Calculated properties

Q: What does r2SCAN+rVV10 give for CsGdAuTe$_3$ (space group Cmcm)?
A: The field gradient Vzz (Au) is -9.02 ×10²¹ V/m², the field gradient's asymmetry (Au) is 0.67, the quadrupole coupling size (Au) is 119 MHz and the highest NQR line (Au) is 63.9 MHz.

Q: What does r²SCAN give for CaPt$_4$Au$_8$ (space group I4/mmm)?
A: The field gradient Vzz (Pt) is -13.2 ×10²¹ V/m² and the field gradient's asymmetry (Pt) is 0.57.

Q: What does r²SCAN give for Sr$_3$Ir$_2$Ga$_2$ (space group Pbcm)?
A: The field gradient Vzz (Ir) is -25.6 ×10²¹ V/m², the field gradient's asymmetry (Ir) is 0.87, the quadrupole coupling size (Ir) is 505 MHz and the highest NQR line (Ir) is 283 MHz.

Task: estimate the r²SCAN result for LaPt$_2$CuZn (space group I-4m2).
Answer: field gradient Vzz (Pt) -23.6 ×10²¹ V/m² and field gradient's asymmetry (Pt) 0.14

Q: What does r²SCAN give for Rh$_7$Ir$_4$Pt (space group P-1)?
A: The field gradient Vzz (Pt) is 1.12 ×10²¹ V/m² and the field gradient's asymmetry (Pt) is 0.82.

Q: What does r²SCAN give for BaSr$_4$Zn (space group P4/mmm)?
A: The field gradient Vzz (Ba) is -5.63 ×10²¹ V/m², the quadrupole coupling size (Ba) is 32.1 MHz, the highest NQR line (Ba) is 16.1 MHz, the field gradient Vzz (Zn) is 0.31 ×10²¹ V/m², the quadrupole coupling size (Zn) is 0.921 MHz and the highest NQR line (Zn) is 0.276 MHz.

Q: What does r²SCAN give for Y$_2$Ir$_2$Ga$_3$ (space group C2/m)?
A: The field gradient Vzz (Ir) is 16.1 ×10²¹ V/m², the field gradient's asymmetry (Ir) is 0.65, the quadrupole coupling size (Ir) is 318 MHz and the highest NQR line (Ir) is 170 MHz.

Q: What does r²SCAN give for FeCoPt$_2$ (space group P4/mmm)?
A: The field gradient Vzz (Pt) is 7.51 ×10²¹ V/m² and the field gradient's asymmetry (Pt) is 0.10.

Task: estimate the r²SCAN result for Y$_4$AuTeS$_2$ (space group P2/m).
Answer: field gradient Vzz (Au) -31.2 ×10²¹ V/m², field gradient's asymmetry (Au) 0.15, quadrupole coupling size (Au) 412 MHz and highest NQR line (Au) 207 MHz

Task: estimate the r²SCAN result for Ba$_2$CuAu$_6$Ga (space group R-3m).
Answer: field gradient Vzz (Au) -28.0 ×10²¹ V/m², field gradient's asymmetry (Au) 0.30, quadrupole coupling size (Au) 371 MHz and highest NQR line (Au) 188 MHz

Q: What does r2SCAN+rVV10 give for AuRhCl$_4$ (space group C2/c)?
A: The field gradient Vzz (Au) is -38.2 ×10²¹ V/m², the field gradient's asymmetry (Au) is 0.06, the quadrupole coupling size (Au) is 505 MHz and the highest NQR line (Au) is 253 MHz.

Q: What does r²SCAN give for NiCuAu (space group C2/m)?
A: The field gradient Vzz (Au) is 8.74 ×10²¹ V/m², the field gradient's asymmetry (Au) is 0.12, the quadrupole coupling size (Au) is 116 MHz and the highest NQR line (Au) is 58.0 MHz.